Calculated properties

Within r2SCAN, trigonal Mg6Au10Zn (space group P-31m) is found to have a nearest neighbours (Mg–Au) of 2.71 Å, a nearest neighbours (Au–Au) of 2.74 Å and a nearest neighbours (Au–Zn) of 2.74 Å.
Within r2SCAN, tetragonal Ca2PdPt3Si4 (space group P-4m2) is found to have a nearest neighbours (Pt–Si) of 2.41 Å, a nearest neighbours (Pd–Si) of 2.46 Å and a nearest neighbours (Ca–Pt) of 3.19 Å.
C5H9BrI5N5O (space group P-1) was studied in r2SCAN+rVV10, where its nearest neighbours (H–O) equals 0.97 Å, its nearest neighbours (H–N) equals 1.02 Å, its nearest neighbours (C–H) equals 1.08 Å, its nearest neighbours (C–N) equals 1.31 Å, its nearest neighbours (H–Br) equals 2.15 Å and its nearest neighbours (I–I) equals 2.81 Å.
tetragonal Y3Zn2Al (space group P4/mmm) was studied in r2SCAN, where its nearest neighbours (Y–Zn) equals 3.08 Å and its nearest neighbours (Y–Al) equals 3.13 Å.
monoclinic Ca3MgRh (space group C2/m) was studied in r2SCAN, where its nearest neighbours (Mg–Rh) equals 2.64 Å and its nearest neighbours (Ca–Rh) equals 2.87 Å.
Within r2SCAN, trigonal Ac3ScRh2O9 (space group P-3m1) is found to have a nearest neighbours (Rh–O) of 1.98 Å, a nearest neighbours (Sc–O) of 2.03 Å and a nearest neighbours (Ac–O) of 2.77 Å.
AgZnF3 (space group P4/mbm) was studied in r2SCAN, where its nearest neighbours (Zn–F) equals 2.02 Å and its nearest neighbours (Ag–F) equals 2.49 Å.
orthorhombic Ir2Zn3Al8 (space group Cmmm) was studied in r2SCAN, where its nearest neighbours (Ir–Al) equals 2.48 Å and its nearest neighbours (Zn–Al) equals 2.58 Å.